Simulation summary

According to r²SCAN, NbVCo2Ge2 (Pm) has a shortest Co–Ge bond length of 2.33 Å, a shortest V–Co bond length of 2.35 Å and a shortest Nb–Co bond length of 2.43 Å. At the r²SCAN level, Na6Cd7S10 (Cm) shows a shortest Cd–S bond length of 2.46 Å and a shortest Na–S bond length of 2.70 Å. At the r²SCAN+U level, Sr2FePuO6 (P21/c) shows a shortest Fe–O bond length of 2.02 Å, a shortest Pu–O bond length of 2.13 Å and a shortest Sr–O bond length of 2.54 Å. At the r²SCAN+rVV10 level, trigonal CsCdAsBr6 (P312) shows a shortest As–Br bond length of 2.66 Å, a shortest Cd–Br bond length of 2.76 Å and a shortest Cs–Br bond length of 3.56 Å.